When rhombohedral cadmium gallate (space group R3m) (+4.5% shear, axes [1-100] and [0001]) is calculated with DFT (PBE), the electron effective mass m* is 0.21 mₑ.

When an isolated sheet of Sb2SeTe2 (+1% in-plane biaxial strain) is calculated with HSE06@PBE, the ionization energy is 5.33 eV.

We ran PET-OMAD-S (machine-learned potential) on trigonal CaMg2PBi (space group P3m1) and found that its elastic modulus C44 is 34.61 GPa.

When 4H-SiC (space group P63mc) (+1.2% biaxial strain in the (0001) plane) is calculated with WC, the ΔE vs. the undeformed cell is 4.804 meV atom⁻¹ and the average in-plane stress (tensile positive) is 6.848 GPa.

When rhombohedral GaAlP2 (space group R3m) (under biaxial strain of -3.6% in the (0001) plane) is calculated with DFT-LDA, the ΔE vs. the undeformed cell is 34.56 meV atom⁻¹ and the average in-plane stress (tensile positive) is -8.125 GPa.

We ran RPBE on rhombohedral MgCdSnGeO6 (space group R3) (uniaxial [1-100] strain of -2%) and found that its calculated lowest direct bandgap is 1.752 eV.

We ran DFT (PBEsol) on MnFe2Ga (space group I4/mmm) (+0.75% biaxial strain in the (001) plane) and found that its strain perpendicular to the (001) plane is -0.737 %.

We ran PET-OMat-S (machine-learned potential) on WNbCN (space group Pm) and found that its volume per atom is 11.7 A^3/atom.

When Sn2Ge6Se5Te3 (space group Pm) is calculated with r²SCAN+rVV10, the hole effective mass (harmonic mean over directions) is 0.312 mₑ.

When orthorhombic MnFeCoNi5 (space group Pmm2) (under biaxial strain of +1.2% in the (001) plane) is calculated with DFT (PBEsol), the volume per atom is 10.8 A^3/atom.

We ran BKS (force field) on SiO2 (space group P6222) and found that its shear modulus (VRH average) is 23.90 GPa, its isotropic Young's modulus in the Voigt–Reuss–Hill (VRH) scheme is 68.53 GPa, its VRH Poisson's ratio is 0.434, its longitudinal wave speed cL in a polycrystal is 9.216 km/s, its transverse acoustic velocity vT in polycrystalline form is 3.150 km/s and its θD^el is 444.6 K. Experimentally, it has a shear modulus of 41.5 GPa (beta quartz), a Young's modulus of 99.1 GPa (beta quartz), a Poisson's ratio of 0.194 (high quartz, high-temperature phase), a longitudinal speed of sound of 6.964 km/s (β-quartz, single crystal, 1000 K, Hill average from single-crystal constants, resonance) and a transverse speed of sound of 4.015 km/s (β-quartz, single crystal, 1000 K, Hill average from single-crystal constants, resonance). Experimentally, SiO2 (quartz, P3121) has a Debye temperature of 586 K (single crystal).

We ran SevenNet-l3i5 (machine-learned potential) on orthorhombic CoFePtNi (space group Pmmm) and found that its E_f is -0.14 eV per atom.